Simulation summary

| compound | system | functional | remark | change in the cell's dipole moment on adsorption (positive if its positive end points outward) [e Å] | adsorption-energy ZPE correction [eV] | entropy of adsorption in the harmonic approximation at 250 °C and 1 bar [J/(mol K)] |
|---|---|---|---|---|---|---|
| amorphous Ta2O5 film surface with an areal OH density of 4.7/nm² | Mo(C6H6)2 adsorbed, in-plane cell area 1.27 nm² | r2SCAN+rVV10 | one patch of a glass that a learned potential made; the slab has a lower form | -0.01 | 0.05 | -171 |
| clean a-HfO2 surface | aniline adsorbed, in-plane cell area 1.19 nm² | r2SCAN+rVV10 | one patch of a glass that a learned potential made | 0.37 | 0.08 | -192 |
| amorphous SiO2 film surface with an areal OH density of 4.1/nm² | 1-hexene adsorbed, in-plane cell area 1.45 nm² | r2SCAN+rVV10 | one patch of a glass that a learned potential made; the slab has a lower form | 0.17 | 0.04 | -176 |
| 4H-SiC(0001), with one H on each top Si atom | MoO2Cl2 adsorbed, 0.98 nm² cell | r2SCAN+rVV10 | on the hexagonally stacked one of this polytype's two terraces | -0.10 | 0.01 | -157 |